Calculated properties

molybdenum mononitride [Pnma, no. 62], diffusion of interstitial He, at 1 bar He, parallel to [010] (fastest direction), dilute-solution model ignoring compound formation; PBEsol + harmonic transition-state theory on rescaled r2SCAN geometries and vibrations (remark: not checked against measurements; the defect's cell may have distorted, which slightly raises its energy); log10 of the permeability in atoms/(m s) (100 °C): -65.3; log10 of the permeability in atoms/(m s) (400 °C): -29.3; log10 of the permeability in atoms/(m s) (800 °C): -12.6
interstitial H near the interface of Al2O3 on In0.5Ga0.5As(110), 0.2 Å into the amorphous Al2O3 from interface 2, the lower (110) face of In0.5Ga0.5As against Al2O3, bonded to 1 As at charge +1, bonded to 1 Al + 1 Ga at charge -1; HISS (remark: one site in one model; a metastable level in HSE06; includes a wider rearrangement of the stack; the H stays a proton, with its electrons on the stack's own atoms; the same calculation in HSE06 missed its lab check); transition level above valence band of In0.5Ga0.5As (0/-1): 0.10 eV
cubic gallium arsenide, H(i)–Vac(As), total spin moment of 1 μB in the +1 charge state and 0 μB in the 0 charge state; r2SCAN (remark: one charge is never the lowest (negative U); one vibration describes it poorly; such barriers missed their lab check, and real ones can be far lower); classical capture barrier from the configuration-coordinate curves (electron capture at charge +1): 0.04 eV
the gas-phase abstraction ScCl3 + GeH3 → ScCl2 + GeH3Cl; CCSD(T)//ωB97X-D3(BJ) (remark: the same calculation in ωB97M-V missed its lab check on activation energies; the saddle lies below the separated products; its basis overbinds saddles with such heavy atoms, so the barrier is probably too low); activation enthalpy at 298 K (from separated reactants, doublet path): 18.0 kJ/mol
reaction N2H4* → 2 NH2* on Ru(0001) precovered with 1.3 chd per nm², 1.59 nm² cell, chd: 1,3-cyclohexadiene; r2SCAN+rVV10//rev-vdW-DF2 (remark: not checked against measurements; the search may have missed a lower arrangement of the layer); reaction energy (each species adsorbed separately): -1.88 eV
bare Co(0001) surface, Cl atom (bonded to Al, and to 2 Co of the surface) of intact adsorbed AlMe2Cl, adsorbed at a surface density of 1.19 × 10¹⁴ per cm²; r2SCAN on r2SCAN+rVV10 geometries (remark: partly dissociated, with a bond stretched by over 18%; at best metastable, as a reacted form is lower); Bader charge of Cl (ground state): -0.72 e; Bader charge of Cl (with the core hole, counting its charge): -0.11 e; adsorbate's gain of Bader electrons with the core hole (which overstates the charge transfer): 0.57
amorphous Ga-Zn oxide (Ga:Zn = 1:1), O atom (bonded to 2 Ga and 1 Zn at 1.83 to 1.90 Å) (the lower in coupling of 2 such), defect-free, quenched sample 8; HSE06 on r2SCAN geometries (remark: such values missed their lab check; a learned potential made the glass; the sign means little, as η is near 1); quadrupole coupling C_Q of ¹⁷O: -3.64 MHz
fluorinated anatase TiO2(101) surface bearing 10.3 F per nm², reaction Ti(HCOO)3* + F* + HCOOH(g) → Ti(HCOO)4* + HF(g) at a top Ti atom (originally bonded to 4 O and 2 F), cell area 1.16 nm²; HSE06-D3(BJ)//r2SCAN+rVV10 (remark: not checked against measurements); reaction energy of the ligand's uptake: 0.27 eV
clean NiAl(110) surface, ordered monolayer of the phosphonic acid C18H39O3P (R-PO(OH)2 → RPO3H* + ½ H2, R = octadecyl), grafting density 4.33 molecules/nm², 1 per simulation cell; optB88-vdW on rev-vdW-DF2 geometries (remark: this kind of calculation missed its lab check; such changes were mostly too negative; noisy by about 0.05 eV); change in work function on coating: -1.92 eV
ScAl [Pm-3m, no. 221], K(Sc), element-rich limits at μi = μi(pure element) or where a vacancy formation energy reaches zero, other compounds neglected; r2SCAN (remark: not checked against measurements; may not be converged with the cell's size); solution energy (Sc-rich, K from bulk K): 3.07 eV; solution energy (Al-rich, K from bulk K): 2.08 eV
amorphous InGaO_x (In/Ga = 2/1), O atom (bonded to 2 In and 1 Ga; 3.97 Å from the defect) at an O vacancy holding one H (charge +1; as H on metal; the missing O was bonded to 4 In; nearest metals In at 2.1 Å, In at 2.1 Å, In at 2.4 Å, In at 2.5 Å and Ga at 3.4 Å); LAK on r2SCAN geometries (remark: such values missed their lab check; a learned potential made the glass); quadrupole coupling C_Q of ¹⁷O: 4.72 MHz
Zr on Ti's site in amorphous Ti42Si8N50, mean over sites; PBEsol on r2SCAN geometries (remark: not checked against measurements; a learned potential made the glass); substitution energy (against bulk Zr and bulk Ti): 0.06 eV
CHNH2* → CNH2* + H* on Al/Ru-terminated RuAl(110); optB88-vdW//rev-vdW-DF2 (remark: the same calculation in rev-vdW-DF2 missed its lab check); activation barrier from the adsorbed reactant: 0.39 eV
initially bare Mo(110), then modified (added N: 3.6 per nm²), recoil ejection of MoN from the surface, kick along the outward normal to the group MoN as a whole with ligands that it shared with its neighbours, which has 10 Mo-Mo and 2 N-Mo bonds to the surface and whose Mo lies 1.08 Å below the highest atom, 0.84 nm² cell at 0 K; PBEsol on r2SCAN geometries (remark: the same calculation in r2SCAN missed its lab check on differences between elements' cohesive energies); frozen-atom removal energy (to take neutral MoN far away with every atom frozen): 12.05 eV
WCl5 on clean AlN(10-10), coverage 1.08 per nm², reacted: split into WCl4 (on Al and N) and Cl (on Al), 1 W-Cl bond opened; ωB97M-V//r2SCAN+rVV10 (remark: not checked against measurements; other products may be lower); reactive adsorption energy from the gas (negative if exothermic): -6.77 eV
Pt(111) with one fcc-bound O atom per four top-layer Pt atoms (2×2 periodicity), C atom (in C8H10O2Ru; bonded to 3 H and C; one of 2 alike) of the adsorbed product of the step Ru(dmbd)(CO)3 → Ru(dmbd)(CO)2* + CO* (dmbd = 2,3-dimethylbutadiene), adsorbed at a surface density of 0.94 × 10¹⁴ per cm²; PBEsol ΔSCF on r2SCAN+rVV10 geometries (remark: not checked against measurements; the program warned about the relaxation's electronic state; the product may have lower forms); core-level C 1s binding-energy shift (relative to C bonded to 3 H and C in gaseous Ru(dmbd)(CO)3, after adding the adsorbate-free surface's work function): -0.65 eV